DFT results

## orthorhombic Ni$_{7}$O$_{8}$ (Cmmm)
r²SCAN+U results
density: 6.25 g/cm³
states at Fermi level: 0.19 per eV per atom